First-principles data

- α-cristobalite SiO₂(101) slab with single (Q3) silanols at a coverage of 4.9 nm⁻², surface O atom (bonded to Si, and to Si of the adsorbate; 0.1 Å below the adsorbate-free surface's top heavy atom; one of 2 alike) beside the adsorbed product of the step O-H* + O-SiCl3* → (O)2SiCl2* + HCl (earlier: SiCl4 binds at O-H and loses Cl as HCl), surface coverage 0.61 nm⁻²: r²SCAN+rVV10 (remark: the product may have lower forms) O-Si bond distance 1.64 Å, O–Si bond length to the adsorbate 1.62 Å